{"compound": "Ga6P2As3Sb", "space_group": "#25", "method": "PBEsol", "cell volume per atom [Å³ per atom]": 22.6}
{"compound": "Fe-langasite Sr3Fe3Si2NbO14", "system": "aluminum replacing silicon (AlSi), 1/6 substitution", "method": "BEEF-vdW", "remark": "not the ground state; doubtful: it includes the strain energy of another functional's geometry", "substitution energy E_sub [eV]": 1.61}
{"compound": "ScTi2N2", "space_group": "Immm", "method": "r2SCAN", "electronic density of states near the Fermi level (within about 0.2 eV) [states/eV per atom]": 0.504}
{"compound": "Ti3VC2P2", "space_group": "P3m1", "system": "W substituting for V, 1 in 4", "method": "HSE06", "substitution energy E_sub [eV]": 0.66}
{"compound": "ScAlN2", "space_group": "C2/m", "system": "Si substituting for Al (site 3 of 3), 1 in 8", "method": "HSE06", "calculated widest DOS gap near the Fermi level EF [eV]": 1.789, "calculated highest occupied to lowest unoccupied eigenvalue gap [eV]": 0.000}
{"compound": "Ti2HfCN2", "space_group": "#164", "method": "r2SCAN", "lattice constant a [Å]": 3.101, "c [Å]": 15.08}
{"compound": "CaAl2Te4", "space_group": "#125", "method": "HSE03", "calculated energy gap [eV]": 1.81}
{"compound": "(010)-oriented YO2 surface", "space_group": "#12", "system": "t_film = 3.7 Å", "method": "HISS", "remark": "doubtful: it includes the strain energy of another functional's geometry", "surface formation energy [J/m²]": 1.34}
{"compound": "HfNb2WSi2", "space_group": "#42", "method": "PBEsol", "electronic density of states near the Fermi level (within about 0.4 eV) [states/eV per atom]": 0.660, "VRH shear modulus G [GPa]": 108.0, "E_VRH [GPa]": 275.8, "Hill-averaged Poisson ratio": 0.277, "longitudinal sound speed in the polycrystalline material [km s⁻¹]": 5.789, "speed of sound (shear waves, polycrystal) [km s⁻¹]": 3.214}
{"compound": "V2MoTe6", "space_group": "#12", "system": "two-dimensional crystal, number of layers: 2", "method": "rVV10", "work function [eV]": 4.81}
{"compound": "Ba3In2O5Se", "space_group": "#123", "method": "B3PW91", "calculated widest DOS gap near the Fermi level EF [eV]": 1.756, "calculated highest occupied to lowest unoccupied eigenvalue gap [eV]": 1.756}
{"compound": "Sr2AuGe3", "space_group": "Fmmm", "system": "neutral Ge vacancy (site 2 of 2), 24-atom cell, from the pure elements", "method": "HSE06", "remark": "doubtful: it includes the strain energy of another functional's geometry", "formation enthalpy [eV]": 1.62}
{"compound": "MgNiP2O7", "space_group": "#5", "method": "WC", "maximum local spin moment [Bohr magnetons]": 1.620}
{"compound": "(010)-oriented PtPd5GeSi2 surface", "space_group": "#38", "system": "t_film = 11.2 Å", "method": "HSE12s", "work function [eV]": 4.58}
{"compound": "(100)-oriented UBN surface", "space_group": "#63", "system": "t_film = 3.5 Å", "method": "PBEsol+SOC", "electronic density of states near the Fermi level (within about 0.2 eV) [states/eV per atom]": 2.690}
{"compound": "Ta5Nb2MoC8", "space_group": "#12", "system": "scandium replacing tantalum (ScTa) (site 1 of 4), 1/10 substitution", "method": "r2SCAN+D3(BJ)", "remark": "doubtful", "substitution energy E_sub [eV]": -1.12}
{"compound": "Co2Ga3Sn", "space_group": "#42", "method": "AM05", "remark": "doubtful: it includes the strain energy of another functional's geometry", "formation energy from the elements [eV atom⁻¹]": -0.23}
{"compound": "Na3Ba3As2Bi", "system": "film with its surfaces parallel to the (10-10) planes, thickness: approx. 7 Å, indexing: ordered cell", "method": "HLE17", "E_vac − E_CBM [eV]": 1.96}
{"compound": "Co2Pt3", "space_group": "I4/mmm", "system": "(110) surface, 5.7 Å film", "method": "HSE12s", "work function [eV]": 4.93}
{"compound": "(001)-oriented AuCuIn surface", "space_group": "#139", "system": "t_film = 6.8 Å", "method": "rMS-RPBEl", "remark": "doubtful", "work function [eV]": 4.10}
{"compound": "MgPd7As2Te2", "space_group": "#139", "system": "neutral arsenic-on-palladium antisite defect (AsPd) (12-fold site), 24-atom simulation cell", "method": "r2SCAN", "mean radial displacement of the defect's first coordination shell (positive outward) [Å]": -0.006, "largest displacement of a host atom [Å]": 0.051}
{"compound": "Cd3HgS3Se", "space_group": "#8", "system": "aluminum replacing mercury (AlHg), 1/4 substitution", "method": "r2SCAN", "lattice constant a [Å]": 15.42, "b [Å]": 4.248, "c [Å]": 7.212, "mean distance between the dopant and its 4 nearest neighbours [Å]": 2.321, "relative change in volume per atom [%]": -0.972}
{"compound": "LaBiRu2O6", "space_group": "#146", "system": "neutral oxygen-site vacancy (VO) (5-fold site), 30-atom simulation cell", "method": "HISS", "remark": "doubtful: the average over energy may be far from the value at the Fermi level itself, and can even change the other way", "electronic density of states near the Fermi level (within about 0.4 eV) [states/eV per atom]": 0.262}
{"compound": "K3NaP2O6F2", "space_group": "#164", "system": "neutral fluorine-site vacancy (VF), 42-atom simulation cell", "method": "LDA", "calculated highest occupied to lowest unoccupied eigenvalue gap [eV]": 0.958}
{"compound": "GaAl3Sb4", "space_group": "#156", "system": "neutral aluminum-on-antimony antisite defect (AlSb) (site 4 of 4), relative to the pure elements, supercell of 32 atoms", "method": "vdW-DF2", "remark": "doubtful: it includes the strain energy of another functional's geometry", "formation enthalpy [eV]": 1.29}
{"compound": "In3GaAl4P8", "space_group": "P3m1", "system": "Si substituting for Ga, 1 in 4", "method": "HSE06", "remark": "doubtful", "calculated widest DOS gap near the Fermi level EF [eV]": 0.885, "net spin magnetization integrated over the cell [Bohr magnetons]": 0.500, "maximum local spin moment [Bohr magnetons]": 0.028}
{"compound": "Sr3SSe2", "space_group": "P-3m1", "system": "(11-20) surface, 8.7 Å film", "method": "LDA", "ionization potential [eV]": 4.01}
{"compound": "(001)-oriented SnF3 surface", "space_group": "#225", "system": "t_film = 4.3 Å", "method": "PBEsol", "ionization potential [eV]": 8.06}
{"compound": "TiRuPtAl", "space_group": "P4mm", "system": "Zr substituting for Ti, 1 in 8", "method": "PBEsol", "lattice constant a [Å]": 3.146, "c [Å]": 5.837, "mean distance between the dopant and its 14 nearest neighbours [Å]": 2.884, "relative change in volume per atom [%]": 1.373}
{"compound": "Ta8Pt", "space_group": "Fmmm", "system": "(001) surface, 20.5 Å film", "method": "v2-sregTM", "electronic density of states near the Fermi level (within about 0.2 eV) [states/eV per atom]": 0.972}
{"compound": "NbW2Mo", "space_group": "#225", "method": "HISS", "Hill-averaged Poisson ratio": 0.320}
{"compound": "Fe2Ga3", "space_group": "P-3m1", "system": "(0001) surface, 4.9 Å film", "method": "PBEsol", "electronic density of states near the Fermi level (within about 0.2 eV) [states/eV per atom]": 0.616, "spin polarization around the Fermi energy [%]": -53.55, "maximum local spin moment [Bohr magnetons]": 1.871}